DFT results

- gas-phase dissociative electron attachment e⁻ + ZnMe2(NH3) → ZnMe(NH3) + CH3⁻: CCSD(T)//ωB97X-D3(BJ) (remark: not checked against measurements) thermochemical threshold energy at 0 K 3.20 eV
- gas-phase dissociative electron attachment e⁻ + Ta(NtBu)H → Ta(NtBu) + H⁻: B2GP-PLYP-D3(BJ)//ωB97X-D3(BJ) (remark: not checked against measurements; a ground state's spin is unsure; lacks the spin-orbit correction) thermochemical threshold energy at 0 K 2.08 eV
- gas-phase dissociative ionization e⁻ + Zr(OEt)4 → Zr(OEt)3⁺ + OEt + 2 e⁻: ωB97M-V//ωB97X-D3(BJ) (remark: not checked against measurements; a structure keeps a stray imaginary mode) thermochemical threshold energy at 0 K 10.55 eV
- gas-phase electron-impact dissociative ionization e + BFCl → BF⁺ + Cl + 2e: r2SCAN-D4//ωB97X-D3(BJ) (remark: not checked against measurements) thermochemical threshold energy at 0 K 13.99 eV
- dissociative attachment process e + ScCl₃(OH₂) → Cl + ScCl₂(OH₂)⁻ in the gas phase: r2SCAN-D4//ωB97X-D3(BJ) (remark: not checked against measurements) thermochemical threshold energy at 0 K 4.31 eV
- ion-pair production in the gas phase (e + NiOI → NiI⁺ + O⁻ + e): CCSD(T)//ωB97X-D3(BJ) (remark: not checked against measurements; a ground state's spin is unsure) thermochemical threshold energy at 0 K 10.54 eV
- gas-phase dissociative electron attachment e⁻ + BCl2(acac) → BCl(acac)⁻ + Cl, acac: acetylacetonato: B2GP-PLYP-D3(BJ)//ωB97X-D3(BJ) (remark: not checked against measurements) thermochemical threshold energy at 0 K 3.00 eV
- ion-pair production in the gas phase (e + IrF₃ → IrF₂⁺ + F⁻ + e): ωB97M-V//ωB97X-D3(BJ) (remark: not checked against measurements) thermochemical threshold energy at 0 K 10.36 eV